ScTlS2 (P63/mmc), -2% biaxial strain in the (10-10) plane by PET-OMAD-S (machine-learned potential) → strain energy 6.454 meV/atom, average in-plane stress (tensile positive) -2.367 GPa